According to DFT (PBEsol), Li3BiO4 (I-43m) has an optical transition energy (median) of 6.299 eV. According to hybrid DFT (HSE06), ScTiHf2Pd12 (I4/mmm) has a computed band gap of 0.00 eV. According to MS-PBEl, La3YLu2O9 (P3m1) (remark: doubtful: it includes the strain energy of another functional's geometry) has a formation enthalpy of -3.39 eV per atom. According to r2SCAN+D3(BJ), Cd2Al2Se3Te2 (P-3m1) (+3% biaxial strain in the (0001) plane) has a computed minimum direct band gap of 1.496 eV. At the DFT (r2SCAN) level, BaPbHf2O6 (Pmm2) (remark: doubtful) shows a harmonic average of the effective mass of holes over crystal directions of 1.608 mₑ. At the PET-OMat-S+D3(BJ) (machine-learned potential) level, GeGaSbSe (P3m1) shows a lowest q = 0 optical phonon frequency ν_opt (minus sign if imaginary) of 46.71 cm^-1. According to DFT (r2SCAN), TiMnO4 (P2_1/c) (-1% biaxial strain in the (001) plane) has a first-shell Mn bond distance (max.) of 1.905 angstrom and a perpendicular strain ε_⊥ along the (001) normal of 0.739 %. According to DFT (r2SCAN), Ag2InSeS2 (Cc) (+1% biaxial strain in the (001) plane) has an average volume per atom of 25.2 Å3/atom. According to DFT (PBEsol), Pd4InSn2Sb (I4/mmm) has an average volume per atom of 20.2 Å3/atom. According to DFT (r2SCAN), TiRhCoGe (R3m) (+0.8% biaxial strain in the (0001) plane) has a maximum spin magnetic moment on a single atom of 1.576 μB. At the DFT (PBEsol) level, Ba2ZnMoO6 (Fm-3m) shows a C44 of 82.38 GPa. According to DFT (PBEsol), NbNi7 (P-6m2) has a K_0 of 231 GPa. According to BEEF-vdW, Ag12Sn2BiSb (I4/mmm) has a DOS within ~0.4 eV of E_F of 0.286 states/eV per atom. At the DFT (r2SCAN) level, Ti4CN3 (Cmmm) (+1.6% uniaxial strain along [010]) shows a DOS within ~0.2 eV of E_F of 0.367 states/eV per atom, an elastic strain energy of 3.641 meV per atom and a stress along the uniaxial loading direction (positive for tension) of 7.835 GPa. According to SOGGA, Ag5PO4F2 (Amm2) (+1.5% uniaxial strain along [100]) has an average volume per atom of 13.3 Å3/atom. At the r2SCAN+rVV10 level, Pd3Ni3Ag2AuIn6 (R3) shows an average volume per atom of 17.8 Å3/atom. According to DFT (PBEsol), Ga6P3AsSb2 (P3m1) has a lowest q = 0 optical phonon frequency ν_opt (minus sign if imaginary) of 35.69 cm^-1. According to MN15-L, 2H-YCuO2 (P63/mmc) (-4.5% biaxial strain in the (0001) plane) has a computed minimum direct band gap of 2.901 eV. According to DFT (PBEsol), PdZn2Al (P6_3/mmc) has a DOS within ~0.2 eV of E_F of 0.235 states/eV per atom. At the mBJ level, PbVO3 (P21/m) (spins alternating (010) planes) shows a net spin moment of 0.00 Bohr magnetons per atom. At the DFT (r2SCAN) level, La2LuNiAl3Ge2 (Amm2) shows a DOS within ~0.2 eV of E_F of 0.460 states/eV per atom. According to DFT (PBEsol), HfAuCuIn (F-43m) (on the lattice of HfPdCuIn) has a K_0 of 182 GPa. According to hybrid DFT (HSE06), Ga2Al4P3Sb3 (P-4m2) has an average electron effective mass of 0.19 mₑ. At the hybrid DFT (HSE06) level, Mn3IrRhSe8 (Cm) (at 4 GPa) (remark: not the ground state; doubtful: this method may have relaxed the cell to another structure than the given one) shows an average volume per atom of 20.4 Å3/atom.